DFT results

[r²SCAN] Al (aluminum) (Fm3̄m), Cu(Al) center, 108-site supercell: Cu Bader charge = -0.82 e, minimum Cu-Al distance = 2.78 Å, displacement of Cu from the ideal lattice site = 0.00 Å, Cu coordination number (CN) = 12, relaxation volume = -6.3 Å^3, hydrostatic component of the elastic dipole, Tr(P)/3 = -3.7 eV
[r2SCAN on r2SCAN+rVV10 geometries] clean Cu₂O(111), surface Cu atom (bonded to O, and to Cl of the adsorbate; 0.7 Å below the adsorbate-free surface's top heavy atom; one of 3 alike) beside the adsorbed product of the step HfCl4 → HfCl3* + Cl*, coverage 0.81 per nm² (remark: another termination may be more stable; the surface is metastable, as it has a lower form; the product may have lower forms): Cu Bader charge (ground state) = 0.51 e, spread of the Cu 2p3/2 initial-state shifts across like atoms (highest minus lowest) = 0.43 eV
[r²SCAN] W (tungsten) (Im3̄m), W-site Cu at the energy barrier top for 1/2[11̄1] shear on (110): Bader charge of Cu at the site nearest the fault plane = -0.31 e, nearest-neighbor distance of Cu on the site nearest the fault plane = 2.692 Å, Q_Bader(Cu), far from the fault = -0.23 e, distance between Cu and its closest neighboring atom, far from the fault = 2.746 Å, relaxation volume far from the fault = -3.0 Å^3
[r²SCAN] amorphous TiO₂ with one added Cu atom, charge +2, mean over cells (remark: a learned potential made the glass): Cu Bader charge, transition-state configuration of migration = 1.14 e, saddle-point net spin moment for migration = 1 μB, distance from Cu to its nearest atom at the transition state of migration = 1.80 Å, elastic strain energy of the glass network at the migration transition state = 2.48 eV